1. alpha-quartz silicon(IV) oxide, Te incorporated on the O sublattice (Te_O), lowest formation energy configuration for each q: DD-r2SCAN (remark: not checked against measurements) relaxation volume (charge +1, Fermi level at the valence band top) 38.5 Å³, relaxation volume (charge +1, Fermi level at the conduction band bottom) 59.1 Å³
2. clean anatase TiO2(101) with adsorbed CH4, coverage 0.86 × 10¹⁴ cm⁻², molecular state: RPBE-D3//r2SCAN+rVV10 adsorption energy (negative if bound) -0.25 eV
3. InGaZnO4 quenched into the amorphous state at 3 K ps⁻¹, Zn atom (bonded to 4 O; to 5 O without the defect; 2.55 Å from the defect) at an O vacancy holding two H (charge +2; as one H on metal and a hydroxyl; the missing O was bonded to 3 In and 1 Zn; nearest metals In at 2.1 Å, In at 2.1 Å, In at 2.6 Å, Zn at 2.7 Å and Ga at 3.2 Å): r²SCAN (remark: not checked against measurements; a learned potential made the glass; without the cell's charged background, about 0.2 eV higher per unit of positive charge; with the core hole its sign may differ) initial-state Zn 1s binding-energy shift (relative to its element's mean in the defect-free film) 0.13 eV, initial-state Zn 1s binding-energy shift (relative to the same atom without the defect) 0.25 eV
4. GaMe3 adsorbed on bare Si(100), with buckled dimers (p(2×2)), coverage 0.85 per nm², reacted: split into GaC2H6 (on Si) and CH3 (on Si), 1 Ga-C bond opened: ωB97M-V//r2SCAN+rVV10 (remark: the same calculation in r2SCAN+rVV10 missed its lab check; other products may be lower) reactive adsorption energy from the gas (negative if exothermic) -2.98 eV
5. Ta at the hcp Ru Σ7(0001) twist boundary, solute concentration per unit boundary area: 0.75 nm⁻²: r²SCAN (remark: this method missed its lab check) segregation energy from its most stable site in bulk Ru (negative if bound) (most stable site) -0.34 eV
6. amorphous Al2O3 with 7.2 F per nm², C atom (bonded to H, N and C; one of 2 alike) of intact adsorbed pyridine, coverage 0.90 per nm²: r2SCAN+rVV10 (remark: one small patch, and a learned potential made the glass; the surface is metastable, as it has a lower form) bond length C-H 1.08 Å, bond length C-N 1.35 Å, bond length C-C 1.38 Å, height above the adsorbate-free surface's top heavy atom 0.8 Å
7. O-deficient site (V_O) with 2 H added, close to the a-HfO2/a-InGaZn4O7 interface, 0.9 Å from interface 2 on the amorphous InGaZn4O7 side: HISS (remark: one site in one model; a nearby site is lower; a lower state of another sort isn't counted; a lower structure may be missing; the passivant doesn't stay bonded at the defect; not checked against measurements) binding energy (positive if bound) relative to 2 free H atoms (Fermi level at the VBM of amorphous InGaZn4O7) 11.57 eV, binding energy (positive if bound) relative to 2 free H atoms (Fermi level at mid-gap of amorphous InGaZn4O7) 8.18 eV
8. slab model of the monoclinic ZrO2 (111) surface (P21/c, free-standing, 3 cation layers), double-sided H2O adsorption, 4 per side per 49 Å² cell: r2SCAN+rVV10 (remark: the same calculation in HSE06 missed its lab check; sensitive to the arrangement of H; the k-mesh can miss a band edge) ionisation energy (from the bulk band edge, mean of both faces) 6.37 eV